Calculated properties

CuBeGaSe₃ (Cm, #8) by r2SCAN meta-GGA → E_f -0.67 eV/atom